Q: What does GGA-PBEsol give for Ir<sub>4</sub>ScMg [No. 216] (ε_[111] = +0.5%, uniaxial)?
A: The density of states within about 0.2 eV of the Fermi level is 0.895 states/eV per atom, the energy relative to the unstrained cell is 0.373 meV/atom and the uniaxial stress, positive in tension is 1.470 GPa.

Task: estimate the HSE result for ZnSr<sub>2</sub>H<sub>6</sub> [No. 164] (remark: doubtful: it includes the strain energy of another functional's geometry).
Answer: formation energy -0.4 eV/atom

Task: estimate the HLE17 result for NaNbS2 [P-6m2] (-1% biaxial strain in the (0001) plane).
Answer: hole mass (harmonic mean over directions) 0.864 m_e

Task: estimate the GGA-PBEsol result for IrNbSi [No. 216].
Answer: hole mass (harmonic mean over directions) 0.372 m_e, shear modulus (Hill average) 87.11 GPa, Young's modulus (Hill average) 230.7 GPa, elastic constant C11 306.2 GPa and elastic constant C12 175.3 GPa